{"compound": "Sn at the Σ9 (114)[1-10] symmetric tilt grain boundary in fcc Rh", "system": "0.82 at/nm² of solute", "method": "PBEsol", "remark": "the same calculation in r2SCAN missed its lab check", "minimum segregation energy over all sites, relative to the most stable bulk Rh site (negative if bound) [eV]": -0.70}
{"compound": "amorphous SiO2 with 4.1 OH per nm²", "system": "band of the rock of CH3 bonded to N (mixed with the antisymmetric deformation of CH3 bonded to N; the highest in wavenumber of 3 such; one mode per cell) at the reacting site before the step O-H* + (O)2Hf(C5H5)(NMe2)* → (O)3Hf(C5H5)* + HNMe2 (earlier: HfCp(NMe2)3 binds at O-H and loses NMe2 as HNMe2, then the grafted group loses NMe2 as HNMe2 to another O-H), 1.5 nm² cell", "method": "PBEsol", "remark": "not checked against measurements; one small patch, and a learned potential made the glass", "IR intensity per cell from the dynamic dipole normal to the surface [km/mol]": 0.5}